* AlN(10-10), with one OH on each top Al and one H on each top N, band of the bend of OH bonded to Al (the lower in wavenumber of 2 such; one mode per cell) at the reacting site after the step O-H* + MoO2Cl2 → O-MoO2Cl* + HCl, 0.9 nm² cell: r2SCAN+rVV10 (remark: the product may have lower forms) harmonic wavenumber 677 cm-1
* Si, ($\mathrm{Ni_{i}}$ + $\mathrm{In_{Si}}$) complex, charge 0, spin 1/2, about Cs symmetry, nucleus: Si with 4 Si at 2.33 to 2.36 Å, 4.47 Å from the atom with the most spin, mean of 2 alike: DD-PBE0 on HSE06 geometries (remark: the isotropic part lacks core polarization) isotropic ²⁹Si hyperfine coupling a -15.5 MHz, axial ²⁹Si hyperfine coupling b (A∥ = a + 2b) -3.40 MHz